PBEsol run on rhombohedral WLi8O6 in R-3, #148, (0001) plane strained biaxially by +3%, remaining dimensions unchanged (remark: doubtful) finished: density of states within about 0.4 eV of the Fermi level = 0.460 states/eV per atom
r2SCAN run on monoclinic Ga3As2Sb in P2/m, #10, with the lattice vectors of In3As2Sb finished: density of states within about 0.4 eV of the Fermi level = 0.448 states/eV per atom
PBEsol run on rhombohedral ZrHfAl4C5 in R3m, #160, -0.75% isotropic strain within the (0001) plane finished: density of states within about 0.4 eV of the Fermi level = 0.168 states/eV per atom, energy relative to the unstrained cell = 2.000 meV/atom, mean in-plane stress, positive in tension = -3.680 GPa
TPSS run on orthorhombic RhIr in Pmmm, #47 finished: density of states within about 0.4 eV of the Fermi level = 1.152 states/eV per atom
PBE run on TiVCo2Si2 in P21/m, +1% biaxial strain in the (001) plane (remark: doubtful: the average over energy may be far from the value at the Fermi level itself, and can even change the other way) finished: density of states within about 0.4 eV of the Fermi level = 0.734 states/eV per atom
r2SCAN run on tetragonal Al7NiPt2Ru4 in P4mm, #99 finished: density of states within about 0.4 eV of the Fermi level = 0.417 states/eV per atom
PBE run on Mo3CrN4 in P-3m1, P3m1 order with 12% unlike pairs finished: density of states within about 0.4 eV of the Fermi level = 0.576 states/eV per atom
PBE run on monoclinic NiCoTi2Si2 in P2_1/m, #11 (remark: doubtful: the average over energy may be far from the value at the Fermi level itself, and can even change the other way) finished: density of states within about 0.4 eV of the Fermi level = 0.725 states/eV per atom
rSCAN run on orthorhombic VHf3O8 in Pmmm, #47 (remark: doubtful) finished: density of states within about 0.4 eV of the Fermi level = 0.133 states/eV per atom, spin polarisation near the Fermi level = 98.98 %
PBE run on monoclinic AlAuSb4O12 in P2/m, #10 (remark: doubtful) finished: density of states within about 0.4 eV of the Fermi level = 0.101 states/eV per atom
r2SCAN+D4 run on trigonal Ga3B3N5As in P3m1, #156, -2.4% isotropic strain within the (0001) plane (remark: doubtful) finished: density of states within about 0.4 eV of the Fermi level = 0.108 states/eV per atom
rev-vdW-DF2 run on trigonal Fe3Cu3SSe5 in P3m1, #156 finished: density of states within about 0.4 eV of the Fermi level = 0.737 states/eV per atom, spin polarisation near the Fermi level = -22.71 %, largest spin moment on one atom = 3.005 μB
PBE run on monoclinic Rh2Ag3LiO6 in C2/m, #12, +4.5% [001] uniaxial strain finished: density of states within about 0.4 eV of the Fermi level = 0.481 states/eV per atom, spin polarisation near the Fermi level = -42.71 %, largest spin moment on one atom = 0.567 μB, energy relative to the unstrained cell = 10.74 meV/atom, uniaxial stress, positive in tension = 6.297 GPa
PBE run on Zr4RuPt3Si4 in Pm, +3% uniaxial strain along [010], other dimensions held finished: density of states within about 0.4 eV of the Fermi level = 0.541 states/eV per atom, energy relative to the unstrained cell = 12.23 meV/atom, uniaxial stress, positive in tension = 7.657 GPa
PBEsol run on orthorhombic Al2InCo6Fe3 in Immm, #71, -2.4% isotropic strain within the (001) plane finished: density of states within about 0.4 eV of the Fermi level = 0.510 states/eV per atom, spin polarisation near the Fermi level = -14.19 %, largest spin moment on one atom = 2.712 μB, mean in-plane stress, positive in tension = -10.97 GPa
r2SCAN run on monoclinic Ta2ZrC3 in C2/m, #12 finished: density of states within about 0.4 eV of the Fermi level = 0.269 states/eV per atom, energy relative to the P21/m order = 0.484 meV/atom